WC gives L21 CeAu2In a net magnetization of 0.14 μB per atom.
HSE06 hybrid DFT predicts that Rh2AgCu3 (P4/mmm) has a net magnetization of 0.40 μB per atom.